Calculated properties

solute Ru atom at the [001] symmetric tilt CSL boundary Σ17(410) in fcc Cu, substitutional at the most compressed Cu site, one solute per 0.79 nm² by r²SCAN (remark: this method missed its lab check) => impurity segregation energy with respect to the substitutional position in bulk Cu (negative = attractive) 0.56 eV
HCOO adsorbed on Mo(321) precovered with 1.2 PhEt per nm², 1.67 nm² cell, PhEt: ethylbenzene by rev-vdW-DF2 => minimum adsorbate–surface O–Mo distance 2.11 Å, r(O–C) within the adsorbate 1.27 Å, r(C–H) within the adsorbate 1.10 Å
monoclinic zirconia [P2_1/c], Mo_{Zr} defect, charge 0, spin 1, about C1 symmetry, nucleus: O with 1 Mo at 2.02 Å and 2 Zr at 2.07 to 2.17 Å, 2.02 Å from the atom with the most spin by PBEsol on HSE06 geometries => isotropic hyperfine parameter a for ¹⁷O -0.36 MHz, anisotropic part b of the ¹⁷O hyperfine interaction (A∥ = a_iso + 2b) -2.45 MHz, eQV_zz/h at the ¹⁷O nucleus -2.00 MHz, ∫(ρ↑ − ρ↓) dV over the atom's Voronoi cell 0.056 electrons
Nb(CH3)3Cl2(ads) → Nb(CH3)2Cl2(ads) + CH3(ads) on the Si-terminated (10-12) surface of NbSi2 at a N(CH3)2 precoverage of 3.3 nm⁻², slab area 1.53 × 10⁻¹⁴ cm² per cell by harmonic transition-state theory on RPBE//rev-vdW-DF2 (remark: the layer rearranges into a higher form than its reference, and a lower one may exist; the search may have missed a lower arrangement of the layer; may be too fast, as any rise to the separated fragments isn't counted) => log10 γ (reaction probability per gas-phase collision with the surface, no blocking by the layer, 300 °C) -28.7
cubic rocksalt (B1) Zn0.67Mg0.33O doped with lanthanum on 12.5% of the cation sites, charge-balanced by vacancies on 6.25% of the cation sites, no applied stress, one SQS realization with cell contents Zn23Mg16La6O48 by r2SCAN+rVV10 => effective coordination number of Zn 4.9, average bond length of Zn 2.085 Å, effective coordination number of Mg 5.6, average bond length of Mg 2.112 Å, effective coordination number of La 5.4, average bond length of La 2.357 Å
HfO2:Y,H (P21/c monoclinic) with 6.25% cation-site Y and 3.12% anion-site H, no applied stress, one SQS realization with cell contents Hf30Y2O62H2 by r2SCAN+rVV10 => effective coordination number of H 2.9, average bond length of H 2.115 Å
bilayer of WSiGeN4 (N-Si-N-W-N-Ge-N from the bottom) midway between AbBcBbA BaAcAaB and AbBcBbA CbBaBbC stacking, stacking sequence read from the bottom up, capital letters denote anions by HSE06-D3(BJ) on r2SCAN+rVV10 geometries (remark: not checked against measurements) => potential step (top vacuum minus bottom vacuum) -1020.7 mV
GaN [P63mc], N vacancy at the perfect basal screw dislocation, Burgers vector 1/3⟨11-20⟩, line along ⟨11-20⟩, core structure: shuffle set, in the middle of a six-membered ring, one defect per 12.7 Å of line by HSE06 on r2SCAN geometries (remark: not checked against measurements) => ground-state charge of the core-segregated defect with EF at the middle of the band gap 1 e, lowest-formation-energy charge state in the bulk crystal, EF at midgap 1 e, (+3/+1) transition level above the bulk valence band maximum for the defect at the dislocation core 0.63 eV, (+1/-1) transition level above the bulk valence band maximum for the defect at the dislocation core 2.52 eV, charge transition level ε(+3/+1) in the bulk, relative to the VBM 0.44 eV, charge transition level ε(+1/0) in the bulk, relative to the VBM 3.11 eV
amorphous SiOCN (hydrogen content 11 at.%, cell composition Si40O40N18C10H14), reaction Si-N + H2S → Si-SH + H-N of one molecule with one Si-N bond, for one 1.72 Å bond between the attacked Si (bound to 1 O, 3 N) and the leaving N (bound to 1 H, 2 Si, at 116° and 116° to the bond), selected for a low-energy transition state by PBE0-D3(BJ) on r2SCAN+rVV10 geometries (remark: the same calculation in r2SCAN+rVV10 missed its lab check on reaction energies; the glass is a bond-switching model; the attacked bond doesn't fully break) => energy of reaction from the separated gas molecule and glass, negative when energetically favored -0.15 eV
amorphous In-Zn oxide (In:Zn = 1:2), O atom (bonded to 1 In and 3 Zn; 3.93 Å from the defect) at an O vacancy holding two H (charge +2; as one H on metal and a hydroxyl; the missing O was bonded to 1 In and 3 Zn; nearest metals Zn at 1.9 Å, Zn at 2.0 Å, In at 2.2 Å, Zn at 2.2 Å and Zn at 2.8 Å) by LAK on r2SCAN geometries (remark: such values missed their lab check; a learned potential made the glass) => ¹⁷O NMR quadrupolar coupling parameter C_Q 2.24 MHz
orthorhombic iridium monosilicide [Pnma], Ge_{i} defect by r²SCAN (remark: not checked against measurements; a lower, disordered structure isn't counted; it pushes an atom of Si off its site) => solution energy of Ge relative to bulk Ge 2.43 eV
free-standing (101) slab of tetragonal (P42/nmc) Hf0.5Zr0.5O2 with 6 cation layers, orientation referred to a 3.6 × 3.6 × 5.2 Å cell, alternate Hf and Zr planes, clean slab, 1 Be replacing Hf and 1 O vacancy per 45 Å² lateral cell, dopants in the second cation plane by r2SCAN on r2SCAN+rVV10 geometries (remark: not checked against measurements; the doped film is only metastable) => dopant solution energy per Be atom, wurtzite BeO consumed and monoclinic HfO2 released 1.425 eV per Be, change in vacuum-level discontinuity on dopant incorporation (surface near the dopants minus remote surface) -0.87 eV
sphalerite-type ZnS(110) with a 2:1 mix of molecular and dissociated (SH + H) H2S, totaling one molecule per surface Zn, band of the S-H stretch of weakly hydrogen-bonded SH2 bonded to Zn (the 3rd highest in wavenumber of 4 such; one mode per cell), computational cell 1.2 nm² in area by PBEsol => harmonic frequency ω 2136 cm^-1
the reaction CHNH2* → CNH2* + H* on Al-terminated Ni2Al3(10-11) by harmonic transition-state theory on optB88-vdW//rev-vdW-DF2 (remark: the same calculation in rev-vdW-DF2 missed its lab check on barriers) => log10 of the rate constant of the forward reaction in s⁻¹ at 200 °C -1.2, log10 of the rate constant of the forward reaction in s⁻¹ at 300 °C 1.3, log10 of the rate constant of the forward reaction in s⁻¹ at 400 °C 3.2, log10 of the backward rate constant in site⁻¹ s⁻¹ at 300 °C and unit coverages 0.3
pre-reactive complex for gas-phase ligand exchange between ScBr3 and SiCl4 to form ScBr2Cl and SiBrCl3, singlet state by PBE0-D3(BJ)//ωB97X-D3(BJ) (remark: not checked against measurements) => enthalpy change from the free reactants at 298 K -53.7 kJ/mol
anatase TiO2 [I41/amd], Ca on Ti's site by r2SCAN with HSE06 band edges (remark: the host's gap is unsure; the carriers probably lie mostly on the host's atoms) => (0/2-) charge transition level above the VBM 1.07 eV, (0/2-) charge transition level below the CBM 2.56 eV
cubic cobalt monosilicide [P2_13], chlorine trapped by the silicon vacancy, Cl adjacent to 7 Co and 3 Si by r²SCAN => d_min(Cl-Co) 2.16 Å, d_min(Cl-Si) 2.73 Å, off-centre distance of chlorine from the closest ideal silicon site (vacated) 0.28 Å
magnesium oxide, Os_{Mg} defect, charge 0, atom: O with 5 Mg at 2.05 to 2.10 Å and 1 Os at 2.18 Å, 2.2 Å from the defect by HSE06 ΔSCF on r2SCAN geometries (remark: such values missed their lab check) => O 1s core-level shift relative to the perfect crystal 0.22 eV
a 5-layer stack of MoSe2 in AbA BcB AbA BcB CaC stacking, sites lettered from the bottom, anions in capitals by LDA (remark: not checked against measurements) => mean on-site electrostatic potential of layer 2 with respect to that of layer 1 (layers labeled from the bottom) -49.9 mV, mean on-site electrostatic potential of layer 3 with respect to that of layer 2 (layers labeled from the bottom) 61.3 mV, mean on-site electrostatic potential of layer 4 with respect to that of layer 3 (layers labeled from the bottom) -65.4 mV, mean on-site electrostatic potential of layer 5 with respect to that of layer 4 (layers labeled from the bottom) -81.1 mV
hydroxylated (0001) slab of wurtzite ZnO (bridging OH: 5.6 nm⁻²), C atom (in C2H5OZn; bonded to 3 H and C) of the adsorbed product of the step O-ZnEt* + H2O2 → O-Zn(OEt)* + H2O (earlier: ZnEt2 binds at O-H and loses Et as C2H6), adsorbed at a surface density of 0.92 × 10¹⁴ per cm² by PBEsol ΔSCF on r2SCAN+rVV10 geometries (remark: its lab check passed, but had no case like this; the slab has an unscreened polarization field; the slab's own field lowers the top's lines by roughly 0.2 eV against the substrate's; the product may have lower forms) => C 1s binding energy (referenced to the vacuum level of the adsorbate-free surface, calibrated to one measured line) 288.21 eV
amorphous In-Ga-Zn oxide (In:Ga:Zn = 2:1:2), O atom (bonded to 1 In, 1 Ga and 1 Zn; 2.61 Å from the defect) at interstitial H (charge -1; as H on metal; nearest metals In at 1.8 Å, Zn at 1.9 Å, Ga at 2.7 Å, Zn at 2.8 Å and In at 3.6 Å) by r²SCAN (remark: not checked against measurements; a learned potential made the glass; usually not the lowest form at this charge; includes a lasting rearrangement of the glass; without the cell's charged background, about 0.2 eV higher per unit of positive charge; with the core hole its sign may differ) => initial-state O 1s binding energy relative to the average for oxygen in the defect-free film -0.55 eV, initial-state ΔBE(O 1s) vs. the same atom without the defect -0.13 eV
Zn-doped InAlP2 (P-4m2, 6.25% of Al sites substituted, 6.8×10²⁰ cm⁻³), ordered alloy, periodically repeated neutral dopants, lattice constants fixed at the undoped r2SCAN values, no SOC by TASK on r2SCAN geometries (remark: not checked against measurements) => rigid-band Fermi energy measured downward from the valence band edge of the dopant-free host at matched hole density 0.220 eV, DOS(EF) of the pristine host under equivalent rigid-band hole doping 6.5e+21 per eV per cm³
amorphous 4:1:1 indium-gallium-zinc oxide, In atom (with a share of the trapped electrons; neighbours O at 2.10, 2.12, 2.17 and 2.63 Å; nearest metal In at 2.95 Å; 3.96 Å from the defect) at interstitial H (charge -1; as a hydroxyl; nearest metals In at 2.5 Å, In at 2.7 Å, In at 2.8 Å, In at 3.2 Å and In at 3.3 Å) by HSE06 ΔSCF on r2SCAN geometries (remark: not checked against measurements; a learned potential made the glass; metals trap two of the electrons, and in HSE06 such forms are almost never as stable as charge +1; includes a lasting rearrangement of the glass; without the cell's charged background, about 0.2 eV higher per unit of positive charge) => In 3d XPS binding energy shift vs. the mean over In atoms in the defect-free film -0.38 eV
amorphous Ga-Zn oxide (Ga:Zn = 2:1), O atom (bonded to 3 Ga and 1 Zn; to 2 Ga and 1 Zn without the defect; 3.95 Å from the defect) at an O vacancy (charge +2; the missing O was bonded to 2 Ga and 1 Zn; nearest metals Ga at 2.0 Å, Ga at 2.3 Å, Zn at 2.5 Å, Ga at 3.1 Å and Ga at 3.4 Å) by r²SCAN (remark: such values missed their lab check; a learned potential made the glass; includes a lasting rearrangement of the glass; the sign means little, as η is near 1) => ¹⁷O NMR quadrupolar coupling parameter C_Q 3.27 MHz, quadrupolar asymmetry 0.99
C2H2_ads on rhodium (100) by detailed balance with unit sticking on RPBE//rev-vdW-DF2 (remark: the same calculation in rev-vdW-DF2 missed its lab check on binding energies) => log10(kd/s⁻¹) for desorption at 200 °C -9.9, log10(kd/s⁻¹) for desorption at 300 °C -5.3, log10(kd/s⁻¹) for desorption at 400 °C -2.0
gallium phosphide, Ti_{Ga} defect, total magnetization (μB): 0 for q = +1, 1 for q = 0 by HSE06 (remark: such values missed their lab check) => emission FWHM at 0 K for electron capture in charge state +1 0.17 eV, PL FWHM (0 K, hole capture, initial charge 0) 0.16 eV
Si-Sn co-doped Pbcn HfO2 (6.25 cat.% Si, 6.25 cat.% Sn), no applied stress, one SQS realization with cell contents Hf28Si2Sn2O64 by r2SCAN+rVV10 (remark: not checked against measurements) => shortest pseudocubic lattice parameter 4.869 Å, bpc (apc ≤ bpc ≤ cpc) 5.140 Å, long-axis lattice parameter of the pseudocubic cell 5.626 Å
amorphous 1:3:6 indium-gallium-zinc oxide, Ga atom (neighbours O at 1.87, 1.89, 1.93, 1.99 and 2.01 Å; nearest metal Zn at 2.80 Å; 3.84 Å from the defect) at an O vacancy holding one H (charge 0; as H on metal; the missing O was bonded to 2 Ga and 1 Zn; nearest metals Ga at 1.7 Å, Zn at 2.0 Å, Ga at 2.3 Å, Zn at 3.2 Å and Ga at 3.3 Å) by HSE06 on r2SCAN geometries (remark: a learned potential made the glass; this form is never the stable one in HSE06) => s-orbital spin population in the atom's PAW sphere 0.004 electrons, on-site p spin magnetisation within the PAW radius 0.004 electrons, nd↑ − nd↓ in the atom's PAW sphere 0.001 electrons
decomposition of adsorbed Si2Cl6 to adsorbed SiCl2SiCl3 and adsorbed Cl on silicon-terminated C54 TiSi2(111) with 13.2 preadsorbed fluorine atoms per square nanometer, slab area 1.36 × 10⁻¹⁴ cm² per cell by r2SCAN+rVV10//rev-vdW-DF2 (remark: the same calculation in rev-vdW-DF2 missed its lab check on clean surfaces' barriers; the surface itself rearranges; the layer rearranges into a lower form than its reference; the layer has a lower arrangement that the search missed; counts from the reactant's rearranged layer; the top may be too high, as its layer is in a higher form than the reactant's; the search may have missed a lower arrangement of the layer; may include a further rebuilding of the surface; the layer is metastable; the barrier may be too low, as DFT didn't follow the whole path) => activation energy (Ea) relative to the adsorbed reactant state 1.29 eV
amorphous Ga-Zn oxide (Ga:Zn = 1:2), O atom (bonded to 2 Ga and 2 Zn at 1.87 to 2.13 Å), defect-free, quenched sample 4 by LAK on r2SCAN geometries (remark: such values missed their lab check; a learned potential made the glass) => ¹⁷O NMR quadrupolar coupling parameter C_Q -1.40 MHz
F-43m BAs host with carbon incorporated at 1.56% of the arsenic lattice positions (5.7×10²⁰ cm⁻³), neutral dopants on a regular lattice, r2SCAN cell of the dopant-free crystal, SOC off by TASK on r2SCAN geometries (remark: the same calculation in HSE06 missed its lab check) => calculated Δ(EC − EV) on doping for the host-like band edges -0.005 eV
ZrB2 [P6/mmm], F trapped at a vacancy of B, F next to 3 Zr and 4 B by r²SCAN (remark: not checked against measurements) => interstitial F–vacancy binding energy without zero-point correction (positive = attractive) 3.35 eV, Eb of interstitial F to the vacancy (with ZPE, Eb > 0 for attraction) 3.36 eV